Computed values

Crystal; Functional; Remark; Thermochemical threshold at 0 K [eV]
gas-phase dissociative ionization e⁻ + GeCl2(OEt) → GeCl2⁺ + OEt + 2 e⁻; ωB97M-V//ωB97X-D3(BJ); "not checked against measurements; a structure keeps a stray imaginary mode"; 11.71